Calculated properties

[HSE06-D3(BJ)//r²SCAN+rVV10] hydroxylated α-Al2O3(0001) slab carrying 15.3 bridging OH groups per square nanometre, reaction O-H* + Sn(tBu)(NMe2)3 → O-Sn(tBu)(NMe2)2* + HNMe2 (first ligand exchange), slab area 1.37 nm² per cell (remark: r2SCAN+rVV10 missed its lab check on barriers; a lower path may exist; includes a rearrangement after desorption): overall barrier (largest rise from any state to a later one, desorption included) = 0.98 eV